compound, space group, case, method, electron work function [eV], experimental value
La2C, R-3m, (10-17) surface plane, r²SCAN, 2.39, -
ZnAl3, Pm-3m, (311) surface, r²SCAN, 4.33, -
NiAs-type ScTe, -, (20-21) surface plane, r²SCAN, 3.15, -
V5Ru2Os, I4/mmm, (1 1 2) surface plane, r²SCAN+rVV10, 4.28, -
NaSn4Se8, P-3m1, (0001) surface plane, r²SCAN+rVV10, 3.67, -
MnZn8, I4/mmm, (1 0 0) surface plane, r²SCAN, 4.28, -
Hf2NbSi2, P4/mbm, (2 0 1) surface plane, r²SCAN, 4.29, -
Ir3Au2, R-3m, (01-18) surface plane, r²SCAN, 5.47, -
Sc3AgO, I4/mcm, (1 0 0) surface plane, r²SCAN+rVV10, 2.82, -
LiMg2Ag2, Cmcm, (0 1 0) surface plane, r²SCAN, 3.19, -
Tc2Al, I4/mmm, (110) surface, r²SCAN, 4.68, -
MnFe3, Pm-3n, (3 2 1) surface plane, r²SCAN, 4.16, -
Mn, Im-3m, (2 1 1) surface plane, r²SCAN, 4.00, Mn (I-43m): work function = 4.1 eV (photoelectric)
TiNb4Mo3, P4/mmm, (1 1 3) surface plane, r²SCAN, 3.85, -
Rb2N2Cl, C2/m, (1 1 1) surface plane, r²SCAN+rVV10, 1.49, -
Hf2ZrGe2, P4/mbm, (1 1 0) surface plane, r²SCAN, 4.27, -
Ba2Ag2Sn, C2/c, (1 0 0) surface plane, r²SCAN+rVV10, 2.09, -
MoRu3, P63/mmc, (10-10) surface, r²SCAN, 4.73, -
MgAg3Sn, Cmcm, (151) surface, r²SCAN, 4.28, -
Mn6Co5Ge, P3m1, (11-20) surface plane, r²SCAN, 4.41, -
Sn5SbTe4, I4/mmm, (1 1 4) surface plane, r²SCAN+rVV10, 4.51, -
HfTi4N, C2/c, (1 1 1) surface plane, PBEsol, 3.75, -
TiW5, Cmmm, (1 3 1) surface plane, r²SCAN, 4.81, -
Sc6Mg3O, R-3m, (10-11) surface plane, r²SCAN, 3.53, -